First-principles data

Crystal  Theory  Remark  Electron barrier from the lower sheet into the upper [eV]
TeO2 on MoSeS  r²SCAN+rVV10 with HSE06 band edges  -  1.38
1L-BiOCl/1L-GaTe  r²SCAN+rVV10 with HSE06 band edges  -  -1.16
1L-Bi2Te3/1L-SnSe  r²SCAN+rVV10 with HSE06 band edges  unreliable, as it has next to no gap  -1.70
1L-MgBr2/1L-GaGeTe  r²SCAN+rVV10 with HSE06 band edges  -  1.54
1L-MoTe2/1L-WSeS  r²SCAN+rVV10 with HSE06 band edges  -  0.244
WSTe on MoSe2  r²SCAN+rVV10 with HSE06 band edges  -  0.776
1L-MoSSe/1L-GeS  r²SCAN+rVV10 with HSE06 band edges  -  -0.518
1L-BiClTe/1L-PtS2  r²SCAN+rVV10 with HSE06 band edges  -  -0.219
1L-MoSe2/1L-HfNCl  r²SCAN+rVV10 with HSE06 band edges  -  0.307
1L-ZrSeS/1L-HfS2  r²SCAN+rVV10 with HSE06 band edges  -  -0.00442
1L-CdBr2/1L-SnS  r²SCAN+rVV10 with HSE06 band edges  -  -0.599
1L-PbBi2Te4/1L-ZrNCl  r²SCAN+rVV10 with HSE06 band edges  -  -0.430